Calculated properties

With r²SCAN, we obtain for LiYPd2P2 (space group P-3m1) an average net Bader charge per Li atom of 0.86 e, an average net Bader charge per Y atom of 1.81 e, an average net Bader charge per Pd atom of -0.47 e and an average net Bader charge per P atom of -0.87 e.

Calculations on CuO6Pd2Pt (space group Cmmm) with r2SCAN+U yield an average volume per atom of 11.0 Å³/atom.

Calculations on CeK3S8Sm3 (space group R-3m) with r2SCAN+rVV10 (remark: 4f levels left out) yield an E_hull of 34 meV/atom and a density of 3.77 g cm⁻³.

With r2SCAN+rVV10, we obtain for MnTe3Zr (space group P2_1/m) a net magnetic moment μ of 0.00 μ_B/atom.

With r²SCAN, we obtain for Au9La3Pd2 (space group Immm) an Im ε_inter at ħω = 3 eV of 12 and an Im ε_inter at ħω = 5 eV of 6.6.

Calculations on B6NbZr2 (space group P6/mmm) with r²SCAN yield an average volume per atom of 9.9 Å³/atom.

With r²SCAN, we obtain for NiPd6Sn (space group P4/mmm) a D(E_F) with spin-orbit interaction of 0.89 per eV per atom.

Calculations on FeCo5In4 (space group P4/mmm) with r²SCAN yield a maximum ρλ over the transport axes of 27.9 ×10⁻¹⁶ Ω m² and a transport spin polarization P_t of 24 %.